DFT results

Compound & Symmetry & System & Theory & Remark & Surface energy [J/m²] \\
\hline
YZrP2(10-10) & R-3m, #166 & 6.6 Å thick & PBEsol & - & 2.1 \\
Tl2S2Te(110) & Cmc21, #36 & 17.8 Å thick & LDA & doubtful: it includes the strain energy of another functional's geometry & 0.4 \\
alpha-caesium perrhenate(001) & - & 14.7 Å thick & r²SCAN & - & 0.1 \\
Hf2Au8Zn(001) & Immm, #71 & 12.7 Å thick & PBEsol & - & 1.6 \\
CaMg3(10-10) & P63/mmc, #194 & 11.7 Å thick & PET-MAD-S 1.6 (machine-learned potential) & - & 0.6 \\
PtNi2Sn4 & R-3m & (0001) surface, 8.9 Å film & PBEsol & - & 1.0 \\
ordered NiGe0.5Si0.5(001) & P21/m, #11 & 11.3 Å thick & SevenNet-l3i5 (machine-learned potential) & - & 1.0 \\
BiSF(11-20) & P63mc, #186 & 6.0 Å thick & r2SCAN+rVV10 & - & 0.6 \\
ordered GaP0.5Sb0.5(110) & I-42d, #122 & 8.2 Å thick & r2SCAN+D3(BJ) & - & 0.8 \\
NiAuIn4(101) & P4/mmm, #123 & 14.6 Å thick & r2SCAN+rVV10 & - & 1.0 \\
Ni3Ag3Sn2(11-20) & R-3m, #166 & 4.3 Å thick & MACE-MPA-0 (machine-learned potential) & - & 0.8 \\
InSbTe4 & C2/m & (010) surface, 6.5 Å film & MACE-MPA-0 (machine-learned potential) & - & 0.2 \\
Pd13Si2(100) & P-1, #2 & 9.7 Å thick & r²SCAN & - & 1.7 \\
TiAu2Al(110) & Fm-3m, #225 & 9.0 Å thick & HSE06 & doubtful: it includes the strain energy of another functional's geometry & 1.4 \\
Zr4GaSi & P4/mcc & (101) surface, 8.3 Å film & SevenNet-0 (machine-learned potential) & - & 1.7 \\
Fr2Zn2Te3(010) & C2/m, #12 & 6.7 Å thick & r2SCAN+D3(BJ) & doubtful: the cell's symmetry or starting geometry may have kept it from a lower structure & 0.3 \\
BaYPt2P2(11-20) & P-3m1, #164 & 8.2 Å thick & r2SCAN+D3(BJ)-ATM+SOC & - & 1.3 \\
MgSbSe2I & C2/m & (100) surface, 6.6 Å film & HSE06 & - & 0.2 \\
MoPd3 & I4/mmm & (100) surface, 5.7 Å film & SevenNet-0 (machine-learned potential) & - & 2.0 \\
ordered Cd0.2Hg0.4Zn0.4Se(010) & Imm2, #44 & 8.3 Å thick & PBEsol & - & 0.3 \\
NiCu4(101) & I4/mmm, #139 & 7.4 Å thick & PET-OMat-S (machine-learned potential) & - & 1.9 \\
Pd3Au3Cu2(100) & Immm, #71 & 7.8 Å thick & HSE06 & doubtful: it includes the strain energy of another functional's geometry & 1.4 \\
CsBi2F7 & Cmmm & (100) surface, 3.6 Å film & SevenNet-0 (machine-learned potential) & - & 0.2 \\
BaAu2ZnIn(100) & I-4m2, #119 & 9.0 Å thick & PBEsol & - & 0.8 \\
Sc2ZrCoCu2Al3(010) & Amm2, #38 & 5.7 Å thick & r²SCAN & - & 1.7 \\
Co2AgSn4(0001) & R-3m, #166 & 9.0 Å thick & HSE06 & doubtful: it includes the strain energy of another functional's geometry & 1.0 \\
Sc5Ru4In(101) & P4/mmm, #123 & 9.4 Å thick & vdW-DF2 & doubtful: it includes the strain energy of another functional's geometry & 1.7 \\
strontium zirconium selenide(010) & Pnma, #62 & 7.9 Å thick & PET-OMAD-S (machine-learned potential) & - & 0.6 \\
Au3In4Sb2(010) & Immm, #71 & 9.4 Å thick & HSE06 & doubtful: it includes the strain energy of another functional's geometry & 0.4 \\
VPd(110) & Pnma, #62 & 9.8 Å thick & MEAM (force field) & - & 2.4 \\
CuBi3O6(110) & P2/m, #10 & 6.3 Å thick & MACE-MPA-0+D3(BJ) (machine-learned potential) & - & 0.6 \\
Nb2V2C3(001) & C2/m, #12 & 5.0 Å thick & HSE06 & doubtful: it includes the strain energy of another functional's geometry & 2.4 \\